Computed values

At the hybrid DFT (HSE06) level, a defect pair of an Al-on-Hf substitution and an Y-on-Hf substitution in baddeleyite-type hafnium dioxide (remark: the host may rearrange around Al_Hf–Y_Hf(0); shallow levels aren't counted) shows a highest stable charge of 0 e.